First-principles data

HfGe2SiO8 in Cmmm, orthorhombic by MACE-MPA-0 (machine-learned potential) → lowest optical phonon at the zone centre (negative if imaginary) 105.0 cm⁻¹
C7H13Cl2N in P2_12_12_1, orthorhombic, at 2 GPa by HSE06+D3(BJ) → lowest optical phonon at the zone centre (negative if imaginary) 34.13 cm⁻¹